Ge4Te5 [R3m], NSP calculation
functional: r2SCAN+rVV10
ρ_calc: 6.24 g/cm3
cohesive energy: 3.23 eV/atom
N(EF): 0.378 per eV per atom